inward migration of atomic carbon at the (0001) surface of titanium, C at 1.9 at./nm², from its strongest binding site on the surface to its strongest within 2.15 Å below it by RPBE + harmonic transition-state theory on rescaled rev-vdW-DF2 geometries and vibrations (remark: the same calculation in rev-vdW-DF2 missed its lab check; magnetic, but relaxed without spin) → decimal logarithm of the rate constant k in reciprocal seconds at 200 °C 10.8, decimal logarithm of the rate constant k in reciprocal seconds at 300 °C 11.2, decimal logarithm of the rate constant k in reciprocal seconds at 400 °C 11.5
amorphous Ga-Zn-O with Ga:Zn = 1:2, Ga atom (bonded to 4 O; 3.30 Å from the defect) at interstitial H (charge -1; as a hydroxyl; nearest metals Ga at 2.5 Å, Zn at 2.6 Å, Ga at 2.7 Å, Zn at 2.7 Å and Zn at 2.7 Å) by HSE06 on r2SCAN geometries (remark: such values missed their lab check; a learned potential made the glass; metals trap two of the electrons, and in HSE06 such forms are almost never as stable as charge +1) → ⁷¹Ga C_Q 17.6 MHz
HfSiO4 in I41/amd, N on O's site next to N on O's site, charge +1, spin 1/2, about C1 symmetry, nucleus: N with 1 N at 1.37 Å, 1 Si at 1.76 Å and 2 Hf at 2.25 to 2.39 Å, part of the defect, 1.37 Å from the atom with the most spin by HSE06 (remark: a lower, rearranged state exists) → p contribution to the site's PAW-sphere spin magnetisation 0.145 electrons
hafnia in Pca2_1, orthorhombic, N–Si defect pair (N_O–Si_Hf), charge -1, at a 4-fold site of O, C1 symmetry, local vibrational mode: the 2nd highest of 3, mainly a stretch of O-Si by r2SCAN (remark: the structure may be metastable in r2SCAN) → fraction of the mode's kinetic energy on one O atom 1.67 Å from the defect Si atom 0.47, mode kinetic energy fraction on the defect Si 0.27, fraction of the mode's kinetic energy on one O atom 1.68 Å from the defect Si atom 0.05, mode kinetic energy fraction on the defect N 0.04
reaction MoH2Cp2* → MoHCp2* + H* on Mo(110) precovered with 1.1 (Cp) per nm², simulation cell of 1.75 nm² in the surface plane by rev-vdW-DF2 (remark: this method missed its lab check on clean surfaces' barriers) → difference in gas-referenced transition-state energy between the covered and clean surfaces (covered − clean) 0.31 eV
beta-gallium(III) oxide, Pt dopant on a Ga site, charge 0, spin 1/2, on the Ga site with 6 O at a mean 2.00 Å, about C1 symmetry, nucleus: O with 3 Ga at 1.84 to 2.01 Å and 1 Pt at 2.29 Å, 2.29 Å from the atom with the most spin by r2SCAN on HSE06 geometries (remark: in a test radical the isotropic part was over 25% off the all-electron value) → isotropic ¹⁷O hyperfine constant A_iso -105 MHz, ¹⁷O anisotropic HFCC A_aniso (A∥ = A_iso + 2A_aniso) -22.0 MHz
α-quartz SiO2 in P3221, Ga on Si's site next to interstitial K, charge +1, spin 1/2, about C1 symmetry, nucleus: Ga with 4 O at 1.75 to 1.93 Å, part of the defect, 1.93 Å from the atom with the most spin by HSE06 (remark: HSE06, which gave the structure, may spread the hole too far; the isotropic part lacks core polarization) → isotropic hf interaction constant a of ⁶⁹Ga -77.9 MHz, axial hyperfine coupling constant b of ⁶⁹Ga (with A∥ = a + 2b) -1.64 MHz
clean AlN(10-10), ordered monolayer of the carboxylic acid C13H23F3O2 (R-COOH → RCOO* + H*, R = 12,12,12-trifluorododecyl, H* on a surface anion), packing density 2.59 molecules/nm², 2 per supercell by r2SCAN+rVV10 on rev-vdW-DF2 geometries (remark: not checked against measurements) → ΔE_rxn per molecule (vs uncoated surface + gas, negative if favourable) -5.71 eV
wurtzite gallium nitride, Ru dopant on a Ga site, net charge -1, S = 2 spin state, roughly Cs-symmetric by PBEsol on HSE06 geometries (remark: the ground state is unsure) → net unpaired spin on all gallium atoms combined 0.27 electrons, net unpaired spin on all nitrogen atoms combined 0.96 electrons, net unpaired spin on all ruthenium atoms combined 2.77 electrons
missing In atom near the Al2O3/InP(001) interface, In-terminated on the InP side, 6.5 Å deep in InP, measured from interface 1 (upper cation-terminated (001) face of InP against Al2O3), 4 P neighbours by r2SCAN (remark: one site in one model; a metastable level in HSE06; the defect moves or rebonds away from this site; the same calculation in HSE06 missed its lab check) → (-1/-2) charge transition level above the VBM of InP 0.66 eV
amorphous mixed oxide of indium, gallium and zinc in the atomic proportions 1:2:1, O atom (of a hydroxyl; neighbours Ga at 1.90 Å (which has 4 O), Ga at 1.95 Å (5 O); H at 0.967 Å; 0.97 Å from the defect) at interstitial H (charge +1; as a hydroxyl; nearest metals Ga at 2.4 Å, Ga at 2.5 Å, Zn at 2.9 Å, In at 3.1 Å and Ga at 3.2 Å) by r2SCAN with half a core hole (remark: such values missed their lab check; a learned potential made the glass) → shift in the O K-edge absorption threshold with respect to the same atom without the defect 2.29 eV, O K-edge XAS centroid shift vs. the same atom in the defect-free structure 1.49 eV
diffusion of the F interstitial or interstitialcy along the Σ5 (310)[001] symmetric tilt grain boundary in rock-salt TiN by RPBE (remark: not checked against measurements) → segregation energy relative to the same defect in bulk TiN (negative = favourable) -5.04 eV